Calculated properties

Calculations on Zn on Si's site next to interstitial F in diamond cubic Si (space group Fd-3m) (charge -1, C1 symmetry) with PBEsol at r2SCAN's lattice yield a F-Si bond distance at the defect in the 64-site cell with one k-point of 1.660 Å. Calculations on an F atom (in F3Si; bonded to Si; one of 3 alike) of reacted SiF4 (split into CH3F3Si (with CH3 from the slab, with no bond to the surface) and F (on Si)) on (101)-oriented α-cristobalite SiO2 with surface concentrations of 2.4 × 10¹⁴ OSi(CH3)3/cm² and 2.4 × 10¹⁴ OH/cm² (θ = 0.61 nm⁻²) with r2SCAN+rVV10 (remark: one of several forms of this termination; other products may be lower) yield a length of the F–Si bond of 1.58 Å and a height above the topmost non-hydrogen atom of the adsorbate-free surface of 1.6 Å.